{"formula": "MgTaN2", "sg": "I41/amd", "xc": "HSE06", "computed band gap [eV]": 0.00}
{"formula": "MgHgO2", "sg": "R-3m", "xc": "HSE06", "computed band gap [eV]": 3.16}
{"formula": "InAlO3", "sg": "P63/mmc", "xc": "HSE06", "computed band gap [eV]": 4.06}
{"formula": "PbBrF", "sg": "P4/nmm", "xc": "r2SCAN+rVV10", "computed band gap [eV]": 2.92}